Simulation summary

Al at the Σ19 (331)[1-10] symmetric tilt grain boundary in fcc Cu (0.9 solute atoms per nm²) was studied in DFT-PBEsol (remark: the same calculation in r2SCAN missed its lab check), where its E_seg at the most stable site (reference: most stable site in bulk Cu, negative = bound) equals -0.14 eV.